| Crystal | Space group | System | Method | Remark | Result |
|---|---|---|---|---|---|
| In₂PdLa₃Mg₃ | - | film with its surfaces parallel to the (10-10) planes, ca. 13 Å thick, in the ordered crystal's own setting, outermost In sites occupied by Ga | DFT (PBEsol) | - | mean nearest-neighbour (NN) spacing 2.943 Å; thickness between the outermost atoms 11.40 Å; minimum distance d_min from a substitution site to any atom in the rest of the slab 2.832 Å |
| In₃Mg₄ | P6₃/m, No. 176 | (0001) surface plane, film thickness 7.9 Å | r2SCAN meta-GGA | - | mean nearest-neighbour (NN) spacing 3.058 Å; extent of the slab's atomic coordinates along the surface normal 5.380 Å; minimum atomic pair distance r_min 3.024 Å |
| In₂PdIrMg₄ | P-6m2, No. 187 | (11-20) surface plane, film thickness 9.2 Å | r2SCAN meta-GGA | - | mean nearest-neighbour (NN) spacing 2.695 Å; extent of the slab's atomic coordinates along the surface normal 7.973 Å; minimum atomic pair distance r_min 2.585 Å |
| AlPd₂ | Pnma, No. 62 | (100) surface plane, film thickness 5.4 Å | r2SCAN meta-GGA | - | mean nearest-neighbour (NN) spacing 2.556 Å; extent of the slab's atomic coordinates along the surface normal 4.689 Å; minimum atomic pair distance r_min 2.492 Å |
| AuPdV | I4mm, No. 107 | (100) surface plane, film thickness 11.0 Å | r2SCAN meta-GGA | - | mean nearest-neighbour (NN) spacing 2.550 Å; extent of the slab's atomic coordinates along the surface normal 9.776 Å; minimum atomic pair distance r_min 2.256 Å |
| Zn₄Pt₅W | P4/mmm, No. 123 | (101) surface plane, film thickness 8.3 Å | DFT (PBEsol) | - | mean nearest-neighbour (NN) spacing 2.581 Å; extent of the slab's atomic coordinates along the surface normal 8.057 Å; minimum atomic pair distance r_min 2.542 Å |
| V2Ru | Cmcm | (001) surface, 10.5 Å film | r2SCAN meta-GGA | - | mean nearest-neighbour (NN) spacing 2.526 Å; extent of the slab's atomic coordinates along the surface normal 8.444 Å; minimum atomic pair distance r_min 2.444 Å |
| TaNi7As2 | I4/mmm | (100) surface, 7.3 Å film | r2SCAN meta-GGA | - | mean nearest-neighbour (NN) spacing 2.349 Å; extent of the slab's atomic coordinates along the surface normal 5.627 Å; minimum atomic pair distance r_min 2.232 Å |
| HfPdCu | I4mm | (110) surface, 9.5 Å film | r2SCAN meta-GGA | - | mean nearest-neighbour (NN) spacing 2.672 Å; extent of the slab's atomic coordinates along the surface normal 7.181 Å; minimum atomic pair distance r_min 2.627 Å |
| Ag₅AuY₆ | P2/m, No. 10 | (001) surface plane, film thickness 22.8 Å | r2SCAN meta-GGA | - | mean nearest-neighbour (NN) spacing 3.050 Å; extent of the slab's atomic coordinates along the surface normal 20.54 Å; minimum atomic pair distance r_min 2.985 Å |
| TiHf₂SiC₄ | P3m1, No. 156 | (11-20) surface plane, film thickness 8.5 Å | HSE06 hybrid DFT | - | mean nearest-neighbour (NN) spacing 1.979 Å; extent of the slab's atomic coordinates along the surface normal 7.176 Å; minimum atomic pair distance r_min 1.802 Å |
| RbCo2Se2 | I4/mmm | (101) surface, 11.0 Å film | DFT (PBEsol) | - | mean nearest-neighbour (NN) spacing 2.489 Å; extent of the slab's atomic coordinates along the surface normal 10.10 Å; minimum atomic pair distance r_min 2.196 Å |
| Mn₃Si | Pmmn, No. 59 | (100) surface plane, film thickness 4.1 Å | DFT (PBEsol) | doubtful | mean nearest-neighbour (NN) spacing 2.385 Å; extent of the slab's atomic coordinates along the surface normal 2.385 Å; minimum atomic pair distance r_min 2.363 Å |
| AlGaInP₃ | Cc, No. 9 | (010) surface plane, film thickness 17.8 Å | HSE06 hybrid DFT | - | mean nearest-neighbour (NN) spacing 2.383 Å; extent of the slab's atomic coordinates along the surface normal 16.25 Å; minimum atomic pair distance r_min 2.309 Å |
| SnHfS₂ | R-3m, No. 166 | (10-10) surface plane, film thickness 10.0 Å | r2SCAN meta-GGA | - | mean nearest-neighbour (NN) spacing 2.501 Å; extent of the slab's atomic coordinates along the surface normal 11.37 Å; minimum atomic pair distance r_min 2.353 Å |
| Si₂CGe | Fmm2, No. 42 | (110) surface plane, film thickness 8.1 Å | r2SCAN meta-GGA | - | mean nearest-neighbour (NN) spacing 1.887 Å; extent of the slab's atomic coordinates along the surface normal 7.298 Å; minimum atomic pair distance r_min 1.766 Å |
| WNbTa₂C₄ | P4mm, No. 99 | (110) surface plane, film thickness 11.1 Å | r2SCAN meta-GGA | - | mean nearest-neighbour (NN) spacing 2.145 Å; extent of the slab's atomic coordinates along the surface normal 9.094 Å; minimum atomic pair distance r_min 2.024 Å |
| AlAuSr₂ | R3m, No. 160 | (11-20) surface plane, film thickness 9.0 Å | r2SCAN meta-GGA | - | mean nearest-neighbour (NN) spacing 2.871 Å; extent of the slab's atomic coordinates along the surface normal 6.944 Å; minimum atomic pair distance r_min 2.529 Å |
| CuRhSr₂O₆ | - | film with its surfaces parallel to the (100) planes, about 10 Å thick, with nitrogen in place of the outermost oxygen | DFT (PBEsol) | - | mean nearest-neighbour (NN) spacing 1.980 Å; thickness between the outermost atoms 11.14 Å; minimum distance d_min from a substitution site to any atom in the rest of the slab 1.638 Å |
| Hf4TiN5 | I4/m | (100) surface, 7.0 Å film | r2SCAN meta-GGA | - | mean nearest-neighbour (NN) spacing 2.115 Å; extent of the slab's atomic coordinates along the surface normal 6.365 Å; minimum atomic pair distance r_min 2.066 Å |
| Sn₂Nb | I4/mcm, No. 140 | (101) surface plane, film thickness 10.8 Å | r2SCAN meta-GGA | - | mean nearest-neighbour (NN) spacing 2.820 Å; extent of the slab's atomic coordinates along the surface normal 9.389 Å; minimum atomic pair distance r_min 2.697 Å |
| ordered Mg₀.₅Cd₀.₅Se | R-3m, No. 166 | (11-20) surface plane, film thickness 5.9 Å | r2SCAN meta-GGA | - | mean nearest-neighbour (NN) spacing 2.702 Å; extent of the slab's atomic coordinates along the surface normal 3.962 Å; minimum atomic pair distance r_min 2.574 Å |
| MoNbO₄ | I-4m2, No. 119 | (100) surface plane, film thickness 4.0 Å | r2SCAN meta-GGA | - | mean nearest-neighbour (NN) spacing 1.879 Å; extent of the slab's atomic coordinates along the surface normal 2.932 Å; minimum atomic pair distance r_min 1.794 Å |
| ScFeC2 | P4/nmm | (100) surface, 5.0 Å film | r2SCAN meta-GGA | - | mean nearest-neighbour (NN) spacing 1.764 Å; extent of the slab's atomic coordinates along the surface normal 3.523 Å; minimum atomic pair distance r_min 1.297 Å |
| Ni₆Pt₂Fe | C2/m, No. 12 | (001) surface plane, film thickness 7.2 Å | r2SCAN meta-GGA | - | mean nearest-neighbour (NN) spacing 2.447 Å; extent of the slab's atomic coordinates along the surface normal 6.141 Å; minimum atomic pair distance r_min 2.428 Å |
| Mn5ZnGa2 | I4/mmm | (100) surface, 9.4 Å film | DFT (PBEsol) | doubtful | mean nearest-neighbour (NN) spacing 2.508 Å; extent of the slab's atomic coordinates along the surface normal 7.901 Å; minimum atomic pair distance r_min 2.391 Å |
| ScHf3Pt2 | Pmc21 | (110) surface, 7.9 Å film | r2SCAN meta-GGA | - | mean nearest-neighbour (NN) spacing 2.653 Å; extent of the slab's atomic coordinates along the surface normal 7.019 Å; minimum atomic pair distance r_min 2.573 Å |
| VCo | Pm-3m, No. 221 | (110) surface plane, film thickness 6.1 Å | r2SCAN meta-GGA | doubtful | mean nearest-neighbour (NN) spacing 2.458 Å; extent of the slab's atomic coordinates along the surface normal 4.090 Å; minimum atomic pair distance r_min 2.414 Å |
| CuZrGeAs | P4/nmm, No. 129 | (100) surface plane, film thickness 3.7 Å | r2SCAN meta-GGA | - | mean nearest-neighbour (NN) spacing 2.522 Å; extent of the slab's atomic coordinates along the surface normal 3.006 Å; minimum atomic pair distance r_min 2.419 Å |
| Cu₄Ag₃ | Cm, No. 8 | (010) surface plane, film thickness 6.9 Å | r2SCAN meta-GGA | - | mean nearest-neighbour (NN) spacing 2.498 Å; extent of the slab's atomic coordinates along the surface normal 5.754 Å; minimum atomic pair distance r_min 2.374 Å |
| Zn₂PdBa | Cmcm, No. 63 | (001) surface plane, film thickness 7.6 Å | r2SCAN meta-GGA | - | mean nearest-neighbour (NN) spacing 2.684 Å; extent of the slab's atomic coordinates along the surface normal 6.232 Å; minimum atomic pair distance r_min 2.500 Å |
| HfSSe | C2/m, No. 12 | two-dimensional crystal, 5-layer stack | r2SCAN+D3(BJ) | - | mean nearest-neighbour (NN) spacing 2.581 Å; thickness between the outermost atoms 27.52 Å; average interlayer distance d 6.079 Å |